DFT results

Crystal & Symmetry & System & Functional & Result \\
\hline
tetragonal NbAu2Ag & No. 123 & - & DFT-LDA & formation energy -0.14 eV per atom \\
Ni2In3 & P-3m1 & +1.6% uniaxial strain along [11-20] & DFT-LDA & computed band gap 0.00 eV \\
BaTe & P63/mmc & at 1.5 GPa & r2SCAN meta-GGA & static dielectric constant 11.3 \\
Zn3Se2O & Cmc21 & - & DFT-LDA & mean electron effective mass 0.09 electron masses \\
orthorhombic FrCs3I4 & No. 65 & - & r2SCAN+D3(BJ)-ATM & computed band gap 4.42 eV \\
Ba2MgTeO6 & C2/m & on the lattice of Sr2MgTeO6 & rSCAN & computed smallest direct gap 3.584 eV \\
trigonal In2Ga2Sb3As & No. 156 & ε_biax = +3% in the (0001) plane, all other strains zero & HSE06 hybrid DFT & density of states within about 0.2 eV of the Fermi level 0.044 states/eV per atom; energy relative to the unstrained cell 18.80 meV/atom; mean in-plane stress, positive in tension 3.076 GPa \\
tetragonal MoCo & No. 123 & (001) biaxial strain, ε = -2% & TPSS & density of states within about 0.2 eV of the Fermi level 0.597 states/eV per atom; mean Fermi velocity 5.852 10⁵ m/s; energy relative to the unstrained cell 16.54 meV/atom; mean in-plane stress, positive in tension -10.54 GPa \\